When Cu3SiSe4 (space group I-42m) is calculated with r2SCAN+rVV10, the density ρ is 5.48 g/cm3, the energy relative to competing phases is -15 meV/atom, the E_coh is 3.85 eV per atom and the density of states at the Fermi energy is 0.66 per eV per atom.
When sulvanite copper niobium sulfide is calculated with r²SCAN, the density ρ is 4.15 g/cm3, the energy relative to competing phases is -60 meV/atom and the E_coh is 4.45 eV per atom.
When Be2Rh3Er (space group Imma) is calculated with GGA-PBEsol, the density ρ is 10.00 g/cm3 and the density of states at the Fermi energy is 0.55 per eV per atom.
When BeGeAsP (space group Cc) is calculated with r²SCAN, the density ρ is 4.19 g/cm3, the energy relative to competing phases is 3 meV/atom and the E_coh is 3.77 eV per atom.
We ran r2SCAN+rVV10 on Ag2LiSbSeS3 (space group Cm) and found that its density ρ is 4.50 g/cm3, its energy relative to competing phases is 49 meV/atom and its E_coh is 3.24 eV per atom.
When TaNb2Sn (space group P4/nmm) (no spin) is calculated with r²SCAN, the density ρ is 10.56 g/cm3, the E_coh is 6.02 eV per atom and the density of states at the Fermi energy is 0.928 per eV per atom.
We ran HSE on V5MnNa18Cl36 (space group P2) and found that its density ρ is 2.09 g/cm3 and its energy relative to competing phases is 35 meV/atom.
We ran r²SCAN on CoMn4CSb4 (space group I4/m) and found that its density ρ is 6.74 g/cm3, its energy relative to competing phases is 132 meV/atom, its E_coh is 3.61 eV per atom and its density of states at the Fermi energy is 0.38 per eV per atom.
When VHgLiO4 (space group Imma) is calculated with r2SCAN+U, the density ρ is 6.24 g/cm3.
We ran r²SCAN on Sn3NiBa2 (space group P-62m) and found that its density ρ is 5.64 g/cm3, its energy relative to competing phases is 217 meV/atom, its E_coh is 3.51 eV per atom and its density of states at the Fermi energy is 0.61 per eV per atom.
We ran r2SCAN+U on V2TiO6 (space group Cm) and found that its density ρ is 4.15 g/cm3 and its energy relative to competing phases is 91 meV/atom.
We ran r²SCAN on Ni4ScThLa2 (space group P21/m) and found that its density ρ is 7.83 g/cm3, its energy relative to competing phases is 26 meV/atom, its E_coh is 4.89 eV per atom and its density of states at the Fermi energy is 0.79 per eV per atom.
We ran r2SCAN+rVV10 on CdSrS2 (space group R-3m) and found that its density ρ is 4.70 g/cm3, its energy relative to competing phases is 62 meV/atom and its E_coh is 3.92 eV per atom.
We ran r²SCAN on InN (space group P42/mnm) and found that its density ρ is 6.56 g/cm3, its energy relative to competing phases is 47 meV/atom and its E_coh is 3.65 eV per atom. As measured, InN (P63mc) has a cohesive energy of 3.86 eV per atom (heats of formation). As measured, InN (hexagonal, P63mc) has a density of 6.88 g/cm³ (298 K).
We ran r²SCAN on Cu2NiLa2 (space group Cmcm) and found that its density ρ is 7.10 g/cm3, its energy relative to competing phases is 15 meV/atom, its E_coh is 4.27 eV per atom and its density of states at the Fermi energy is 0.77 per eV per atom.
When PdRb2Cs2Te2Cl2 (space group Cmmm) is calculated with r2SCAN+rVV10, the density ρ is 4.42 g/cm3, the energy relative to competing phases is 28 meV/atom and the E_coh is 3.23 eV per atom.
We ran r²SCAN on MnPt4Al3 (space group I4/mmm) and found that its density ρ is 13.15 g/cm3, its energy relative to competing phases is 79 meV/atom, its E_coh is 5.53 eV per atom and its density of states at the Fermi energy is 0.37 per eV per atom.
We ran r²SCAN on LiRbO (space group Pnma) and found that its density ρ is 3.56 g/cm3, its energy relative to competing phases is 0 meV/atom and its E_coh is 3.24 eV per atom.
When Hg11Te12 (space group P-42m) is calculated with r2SCAN+rVV10, the density ρ is 7.89 g/cm3, the energy relative to competing phases is 48 meV/atom, the E_coh is 1.77 eV per atom and the density of states at the Fermi energy is 0.34 per eV per atom.
We ran r²SCAN on Pt2Ni3Co (space group Pm) and found that its density ρ is 13.86 g/cm3, its energy relative to competing phases is 38 meV/atom, its E_coh is 5.08 eV per atom and its density of states at the Fermi energy is 0.78 per eV per atom.
When InBiTe2 (space group Fd-3m) is calculated with r²SCAN, the density ρ is 7.15 g/cm3, the energy relative to competing phases is 61 meV/atom, the E_coh is 2.59 eV per atom and the density of states at the Fermi energy is 0.01 per eV per atom.
We ran r²SCAN on YPb2Sb2 (space group R-3m) and found that its density ρ is 7.36 g/cm3, its energy relative to competing phases is 177 meV/atom, its E_coh is 3.38 eV per atom and its density of states at the Fermi energy is 0.72 per eV per atom.
We ran r²SCAN on PtK2C2 (space group P-3m1) and found that its density ρ is 4.17 g/cm3, its energy relative to competing phases is -56 meV/atom and its E_coh is 4.70 eV per atom.
We ran r²SCAN on Zr4CsSi4Te4 (space group Cmmm) and found that its density ρ is 5.23 g/cm3, its energy relative to competing phases is -18 meV/atom, its E_coh is 4.92 eV per atom and its density of states at the Fermi energy is 0.26 per eV per atom.